{"compound": "gallium arsenide (GaAs)", "space_group": "F-43m", "system": "interstitial Cu at the (110) antiphase boundary, after lateral slip from the ideal stacking, q = +1, E − E_bulk, with E_bulk at its most stable bulk site", "method": "r2SCAN (VASP)", "remark": "not checked against measurements", "site energy at 0.0 Å from the fault center with 4 Ga and 2 As neighbors [eV]": -0.054, "site energy at 0.0 Å from the fault center with 4 As and 2 Ga neighbors [eV]": 0.045, "site energy at 1.0 Å from the fault center with 3 As and 3 Ga neighbors [eV]": -0.012, "site energy at 1.9 Å from the fault center with 3 As and 3 Ga neighbors [eV]": -0.116, "site energy at 2.0 Å from the fault center with 3 As and 3 Ga neighbors [eV]": 0.117, "site energy at 2.9 Å from the fault center with 4 Ga and 3 As neighbors [eV]": 0.099}
{"compound": "molybdenum (Mo)", "space_group": "Im-3m", "system": "Pb impurity on the (110) surface, surface: vicinal (5 4 -1) (no reconstruction), step-edge direction: [1-11], terrace width: 11.5 Å, coverage: 1 Pb per 8.1 Å of step, reference: Pb substituted for top-layer Mo at mid-terrace", "method": "r2SCAN+rVV10 on rescaled PBEsol geometries", "remark": "not checked against measurements; the guest largely left this site as it relaxed", "substitutional site energy at a surface-layer Mo position at the step bottom [eV]": 1.58}
{"compound": "W", "space_group": "Im-3m", "system": "solute Si on the (110) surface, unreconstructed, with the step along [1-11], on the vicinal (5 4 -1) surface with terraces 11.6 Å wide, one Si per 8.2 Å of step, relative to Si in place of a top-layer W atom in the terrace's middle", "method": "r2SCAN+rVV10 on rescaled PBEsol geometries", "remark": "not checked against measurements", "substitutional site energy at a step-edge W position [eV]": -0.48, "substitutional site energy at a surface-layer W position at the step bottom [eV]": 1.17, "energy of the adatom site at the step, with the extra W atom at its bulk chemical potential [eV]": -0.37, "site energy as a terrace adatom (extra W atom referenced to the bulk) [eV]": 0.28}